Calculated properties

Cu1 Ho1 S2 in #62, antisite copper on the holmium sublattice by r2SCAN with HSE06 band edges (remark: further charges may be stable; 4f levels left out) → ε(−1/−2) − Ev 1.07 eV, Ec − ε(−1/−2) 1.56 eV